cubic RbH (110)/cubic CdSe (110) junction, lattice match 3 by r2SCAN+rVV10 -> interface separation energy 1.04 J/m², shortest distance across the interface 1.83 Å, dipole-induced potential shift at the interface -3.09 eV
cubic PbTe (100)/orthorhombic Ba5Sb4 (001), lattice match 2 by r2SCAN+rVV10 with HSE06 band edges -> VBM of the film relative to the substrate -0.435 eV, CBM of the film relative to the substrate -0.763 eV
trigonal GaPO4 (10-12)/trigonal SiO2 (10-11), lattice match 2 by r2SCAN+rVV10 with HSE06 band edges -> VBM of the film relative to the substrate -0.0241 eV, CBM of the film relative to the substrate -1.17 eV
tetragonal SrO2 (001)/tetragonal BaTiO3 (100) by r2SCAN+rVV10 with HSE06 band edges -> VBM of the film relative to the substrate 0.708 eV, CBM of the film relative to the substrate 2.13 eV
tetragonal Sn (101)/orthorhombic PtGe2 (110) junction by r2SCAN+rVV10 -> interface separation energy 1.23 J/m², shortest distance across the interface 2.71 Å, interfacial contact potential 0.0681 eV
AlB2-type ZrB2 by r²SCAN -> −ΔE for reaction with Mg(s) 0.00 eV per Mg atom, first-step mass gain due to Mg uptake 0.0 %
hexagonal BN (0001)/hexagonal InN (10-10) junction by r2SCAN+rVV10 -> interface separation energy 0.508 J/m², shortest distance across the interface 1.68 Å, dipole-induced potential shift at the interface 0.272 eV
tetragonal TiAl (110)/rhombohedral NaInS2 (10-14) junction by r2SCAN+rVV10 -> shortest distance across the interface 2.46 Å, dipole-induced potential shift at the interface 0.766 eV